Computed values

dried amorphous SiO2, with strained, exposed Si and 1.4 free OH per nm², Si atom (in Cl5Si2; bonded to 2 Cl and Si, and to O of the surface) of reacted Si2Cl6 (split into Cl5Si2 (on O) and Cl (on Si)), coverage 0.69 per nm² | r2SCAN on r2SCAN+rVV10 geometries (remark: one small patch, and a learned potential made the glass; the surface is metastable, as it has a lower form; other products may be lower) | net Bader charge of the silicon atom in the ground state: 2.28 e | atoms-in-molecules (AIM) charge on Si with the core vacancy present and its charge counted: 1.70 e | adsorbate Bader electron gain in the core-hole state (overstates charge transfer): 0.22